In experiments on CoFe (Pm-3m), the saturation moment per atom is 2.5 μB (ordered CsCl type, 298 K, atomically ordered, approximate value). With PBEsol, we obtain for B2 CoFe (space group Pm-3m) a total magnetic moment per atom of 2.23 μB per atom.

With rVV10, we obtain for a 2D form of orthorhombic MnFeSSe (space group Pmm2, orthorhombic) (layer number N = 1) (remark: doubtful) a total magnetic moment per atom of 0.29 μB per atom.